Computed values

crystal  space group  system  functional  remark  result
Y4BS3  Cmmm  -  phonons alone in r2SCAN, at 300 K  -  electron λ_mfp (300 K, r2SCAN, any SOC correction applied) 11.1 nm; intrinsic (phonon-limited) resistivity ρ_e-ph at T = 300 K (r²SCAN plus SOC correction, if any) 23.52 uOhm cm
Bi2FeGaO6  R3  -  r2SCAN+U, for one domain at 0 K  -  magnitude of d_33 along [001] 17.8 pC/N
ordered Hf0.2Zr0.8C  I4/mmm  -  r2SCAN meta-GGA  -  modulus of rigidity (G) 176 GPa; Young's modulus 423 GPa
CaMg4Ga2  P42/mnm  -  r2SCAN with the coupling to phonons  -  r2SCAN electronic specific heat coefficient γ, including any spin-orbit correction 12.05 mJ/(mol K²)
NaBC  P63/mmc  (0001) surface  r2SCAN meta-GGA  -  surface energy 0.86 J/m2
FeB-type HfSi  Pnma  -  linear response in r2SCAN  -  dimensionless e-ph coupling constant 0.14
Zn3Al2S6  R3  -  r2SCAN meta-GGA  -  theoretical density 3.22 g cm⁻³; energy relative to the most stable decomposition products 25 meV/atom; cohesive energy (E_coh) 3.76 eV/atom
MnAlSbO5  Pbam  (010) surface  r2SCAN+U  may be polar  surface energy 0.72 J/m2